GGA-PBEsol gives RbSrAsO3 [P213] a net spin moment of 0.00 μB per atom.